Simulation summary

In5Ga3Sb8 (C2/m) by PBEsol → volume 25.8 Å³/atom